Computed values

cesium gold fluoride (CsAuF6) (R-3), (11-20)-oriented surface, outermost layer F, subsurface F and F; r2SCAN; filled surface states above valence top 0.11 eV; tensile surface stress averaged over directions 0.1 N/m
AgLaSrSeS2(001) (Cmcm), outermost layer a half layer of SrAgSe, subsurface S; r2SCAN+rVV10; filled surface states above valence top 0.55 eV; tensile surface stress averaged over directions -0.3 N/m
barium cobalt ruthenium oxide (Ba3CoRu2O9) (Cmcm), (001)-oriented surface, outermost layer a half layer of Co, subsurface BaO3; r2SCAN+U; filled surface states above valence top 0.31 eV; tensile surface stress averaged over directions -0.7 N/m
BaSnAs2O8(100) (C2/m), outermost layer O, subsurface O; r2SCAN; filled surface states above valence top 1.22 eV; empty surface states below conduction bottom 0.18 eV; tensile surface stress averaged over directions 0.8 N/m
rock salt RbF(100), outermost layer RbF, subsurface RbF; r2SCAN; filled surface states above valence top 0.14 eV; tensile surface stress averaged over directions 0.5 N/m
YCrWO6 (Pna21), (100) surface, ending in half a plane of O over half a plane of O, WO, Cr, O, Y, 2 O, 2 O, Y, O, Cr, WO, 2 O, 2 O and WO; r2SCAN+U; filled surface states above valence top 0.23 eV; empty surface states below conduction bottom 0.12 eV; tensile surface stress averaged over directions 0.8 N/m
NaBC4O8(101) (Cmcm), outermost layer 2 O, subsurface 2 O and 2 C; r2SCAN; filled surface states above valence top 0.13 eV; tensile surface stress averaged over directions 0.3 N/m
2H-MnBaO3(21-30) (P6_3/mmc), outermost layer O, subsurface O, Ba and O; r2SCAN+U; filled surface states above valence top 0.81 eV; tensile surface stress averaged over directions -0.1 N/m
barium lanthanum platinum oxide (BaLa2PtO5) (P4/mbm), (110)-oriented surface, outermost layer a half layer of Ba2O2, subsurface La; r2SCAN; filled surface states above valence top 0.10 eV; tensile surface stress averaged over directions 0.6 N/m
Gd2SiO5(001) (C2/c), outermost layer Gd, subsurface O; r2SCAN; filled surface states above valence top 0.13 eV; empty surface states below conduction bottom 0.54 eV; tensile surface stress averaged over directions 0.2 N/m
strontium nickel oxide (Sr4NiO6) (R-3c), (11-20)-oriented surface, outermost layer 2 Sr, subsurface 2 O; r2SCAN+U; filled surface states above valence top 0.19 eV; empty surface states below conduction bottom 0.10 eV; tensile surface stress averaged over directions 0.9 N/m
zinc tin oxide (Zn3Sn2O7) (Cmc2_1), (100)-oriented surface, outermost layer ZnO, subsurface O; r2SCAN; filled surface states above valence top 0.25 eV; tensile surface stress averaged over directions -0.9 N/m
strontium zinc oxide (Sr2ZnO3) (Pnma), (101)-oriented surface, outermost layer Zn, subsurface O; r2SCAN; filled surface states above valence top 0.38 eV; empty surface states below conduction bottom 0.31 eV; tensile surface stress averaged over directions 0.8 N/m
ordered Mg0.2Cd0.8O(210) (I-4), outermost layer O, subsurface MgCd4O3; r2SCAN; filled surface states above valence top 0.12 eV; tensile surface stress averaged over directions -0.8 N/m
Li2SeO4·H2O(20-1) (P2_1), outermost layer 2 H (out of O2H2), subsurface O (out of O2H2), O, LiO, LiSe, H2O (out of O2H2), 2 O, 2 O (out of O2H2) and LiSe; r2SCAN; filled surface states above valence top 0.40 eV; tensile surface stress averaged over directions -0.2 N/m
calcium niobium molybdenum oxide (Ca2NbMoO6) (C2/m), (100)-oriented surface, outermost layer 2 O, subsurface NbMo and, on the other side, outermost layer Ca2O2, subsurface 2 O; r2SCAN+U; filled surface states above valence top 0.16 eV; mean tensile surface stress averaged over directions 0.9 N/m
yttrium copper oxide (Y3CuO6) (P-1), (1-10)-oriented surface, outermost layer O, subsurface O and O; r2SCAN; filled surface states above valence top 0.20 eV; tensile surface stress averaged over directions 1.5 N/m
In4GeS4(110) (Pa-3), outermost layer a half layer of In2Ge2S2, subsurface In; r2SCAN; filled surface states above valence top 0.37 eV; tensile surface stress averaged over directions 0.1 N/m
strontium tungsten oxide (SrW2O6) (C2/m), (001)-oriented surface, outermost layer a half layer of Sr, subsurface 3 O; r2SCAN+U; filled surface states above valence top 0.15 eV; tensile surface stress averaged over directions -0.9 N/m
cadmium aluminum oxide (CdAl4O7) (C2/c), (110)-oriented surface, outermost layer O, subsurface Al; r2SCAN; filled surface states above valence top 0.55 eV; empty surface states below conduction bottom 0.21 eV; tensile surface stress averaged over directions 0.2 N/m
YAg(CO3)2 (C2/c), (11-1) surface, ending in YCO2 over O; r2SCAN; filled surface states above valence top 0.25 eV; tensile surface stress averaged over directions 2.0 N/m
SrGeWO6 (P312), (11-22) surface, ending in half a plane of O over O, half a plane of O and SrGeW; r2SCAN; filled surface states above valence top 0.75 eV; tensile surface stress averaged over directions 0.8 N/m
samarium magnesium hydride (SmMg2H7) (P4_12_12), (001)-oriented surface, outermost layer a half layer of H, subsurface Mg, H, SmH3, H, Mg, 2 H, Mg, H, SmH3, H, Mg, 2 H, Mg, H, SmH3, H, Mg and 2 H; r2SCAN (remark: 4f levels left out); filled surface states above valence top 0.28 eV; tensile surface stress averaged over directions 0.0 N/m
CsFeCl4 (Pnma), (001) surface, ending in Cl over Cl and CsCl2; r2SCAN+U+rVV10; filled surface states above valence top 0.22 eV; tensile surface stress averaged over directions 0.1 N/m